Calculated properties

SnSi11 (No. 8) (at 2 GPa) was studied in DFT (r2SCAN), where its distance from Sn to its farthest first-shell neighbor equals 2.553 Å and its change in cell volume equals -2.433 %.